Calculated properties

Crystal & Space group & System & Functional & Result \\
\hline
GaPtRh$_2$ & P4/mmm, #123 & with the lattice vectors of Rh$_2$PtSn & N12 & D(E) averaged from about 0.2 eV below to about 0.2 eV above E$_F$ 0.949 states/eV per atom; average v$_F$ 3.571 10⁵ m/s \\
Al$_2$Lu$_6$O & Fm$\bar{3}$m, #225 & - & DFT-HSE06 & D(E) averaged from about 0.2 eV below to about 0.2 eV above E$_F$ 0.673 states/eV per atom; Hill shear modulus 46.53 GPa; VRH Young's modulus 113.9 GPa; elastic modulus C$_{11}$ 114.7 GPa; elastic modulus C$_{12}$ 46.05 GPa; elastic modulus C$_{44}$ 57.04 GPa \\